Compound & Symmetry & Case & Method & Remark & Result \\
\hline
IrCu(101) slab & P4/nmm & 10.1 Å thin film & r²SCAN+SOC & - & D(E) averaged from about 0.2 eV below to about 0.2 eV above EF 0.894 states/eV per atom \\
BaSr & I41/amd & (001) surface, 9.6 Å film & r2SCAN & - & γ_surf 0.36 J/m^2 \\
Ta2FeIr2NiZn2 & P-4m2 & Al substituting for Zn, 1 in 8 & PBEsol & - & D(E) averaged from about 0.4 eV below to about 0.4 eV above EF 0.474 states/eV per atom \\
Pd9In2Sb & P4/mmm & neutral missing palladium atom (VPd) (site 4 of 4), calculated in a cell of 24 atoms & r2SCAN & - & average outward relaxation of the first-neighbor shell around the defect -0.040 Å; largest atomic shift in the host crystal 0.227 Å \\
K2MgH4 & I4/mmm & (001) surface, 6.7 Å film & BEEF-vdW & - & EA 1.46 eV \\
MnPdO4 & P21/c & neutral missing palladium atom (VPd), calculated in a cell of 36 atoms & r²SCAN+rVV10 & doubtful: the moment doesn't fit the electron count, so bands are partly filled on this k-mesh & total magnetization of the cell 0.850 μB; largest local magnetic moment (spin contribution) 2.478 μB \\
RuPtNi2Al2 & P4mm & neutral Al-on-Ni antisite (13-fold site), 24-atom cell & r²SCAN+rVV10 & - & D(E) averaged from about 0.4 eV below to about 0.4 eV above EF 0.731 states/eV per atom \\
MgScCu4 & F-43m & neutral missing magnesium atom (VMg), relative to the pure elements, supercell of 48 atoms & BEEF-vdW & doubtful: it includes the strain energy of another functional's geometry & defect formation enthalpy ΔHf 1.64 eV \\
Ca4PrB3O10 & Cm & neutral B vacancy (site 1 of 2), 36-atom cell, from the pure elements & r2SCAN & - & defect formation enthalpy ΔHf 8.23 eV \\
FePdNi4(100) slab & C2/m & 15.1 Å thin film & PBEsol & - & mean distance to the closest neighbouring atom 2.441 Å; film thickness (nucleus to nucleus) 13.65 Å; separation of the closest pair of atoms 2.360 Å \\
Fe7Co5PdNi & P4mm & - & HSE06 & doubtful: the cell isn't fully relaxed & D(E) averaged from about 0.4 eV below to about 0.4 eV above EF 0.308 states/eV per atom; electron spin polarization in an energy window around EF -25.95 %; largest local magnetic moment (spin contribution) 3.495 μB \\
Ge5SSe3Te(11-20) slab & R3m & 4.0 Å thin film & PBEsol & - & γ_surf 0.26 J/m^2 \\
HgCN2 & C2/m & - & HSE06 & - & lattice parameter a 6.383 Å; cell length b 3.683 Å; c lattice constant 5.282 Å; mass per unit volume 7.030 g/cm3; mean distance to the closest neighbouring atom 1.530 Å; avg. distance from Hg to its 6 NNs 2.437 Å \\
Ca3Al2Si2 & Immm & - & HSE06 & - & D(E) averaged from about 0.2 eV below to about 0.2 eV above EF 0.219 states/eV per atom \\
Zr3Ti2Ir3 & P63/mcm & - & PBEsol & - & E_form -0.79 eV per atom \\
MnPdAl2 & P4/mmm & neutral aluminum-on-manganese antisite (AlMn), relative to the pure elements, supercell of 32 atoms & AM05 & doubtful: it includes the strain energy of another functional's geometry & defect formation enthalpy ΔHf 0.37 eV \\
La2MnIr3Si4 & P-4m2 & neutral missing iridium atom (VIr) (4-fold site), relative to the pure elements, supercell of 30 atoms & PET-OMat-S (machine-learned potential) & - & defect formation enthalpy ΔHf 2.89 eV \\
K2NaZnF6(110) slab & Fm-3m & 11.7 Å thin film & BEEF-vdW & - & D(E) averaged from about 0.2 eV below to about 0.2 eV above EF 0.812 states/eV per atom \\
CdSn2O2Br2 & C2/m & - & HSE12s & - & calculated band-gap energy 2.74 eV \\
Ni2AgTe3 & P-3m1 & - & HSE06 & - & D(E) averaged from about 0.4 eV below to about 0.4 eV above EF 0.178 states/eV per atom \\
Sc8FeCu2(110) slab & C2/m & 13.4 Å thin film & r2SCAN & - & electron work function 3.18 eV \\
Sn5As4P(100) slab & I4/mmm & 4.0 Å thin film & r2SCAN & doubtful & D(E) averaged from about 0.2 eV below to about 0.2 eV above EF 0.486 states/eV per atom \\
Zn3Al(110) slab & P4/mmm & 7.8 Å thin film & HSE06 & doubtful: it includes the strain energy of another functional's geometry & γ_surf 0.91 J/m^2 \\
Fe3Ni7(100) slab & C2/m & 12.4 Å thin film & PET-OMat-S (machine-learned potential) & - & γ_surf 2.41 J/m^2 \\
FePdPt3 & P-1 & - & PBEsol & - & D(E) averaged from about 0.4 eV below to about 0.4 eV above EF 0.998 states/eV per atom; electron spin polarization in an energy window around EF -16.07 %; largest local magnetic moment (spin contribution) 3.125 μB \\
PtCu5 & Cm & neutral missing copper atom (VCu) (site 4 of 5), calculated in a cell of 36 atoms & r2SCAN & - & D(E) averaged from about 0.4 eV below to about 0.4 eV above EF 0.372 states/eV per atom \\
Pt4NiGa & Cmmm & - & v2-sregTM & - & net spin moment 0.21 Bohr magnetons per atom \\
Sc7P3 & P63mc & neutral missing phosphorus atom (VP), calculated in a cell of 40 atoms & r²SCAN+rVV10 & - & D(E) averaged from about 0.4 eV below to about 0.4 eV above EF 0.923 states/eV per atom \\
Ca2Cr3O8 & C2/m & - & PET-OMat-S (machine-learned potential) & - & volume 12.2 Å³ per atom \\
AlSCl & P3m1 & - & rev-vdW-DF2 & - & volume 23.2 Å³ per atom \\
antifluorite K2Po(111) slab & - & 14.3 Å thin film & HSE12 & - & IP 4.05 eV \\
Ti4N2PSb & P-6m2 & carbon at the phosphorus position (CP), 1-in-4 replacement & v2-sregTM & - & D(E) averaged from about 0.4 eV below to about 0.4 eV above EF 0.584 states/eV per atom \\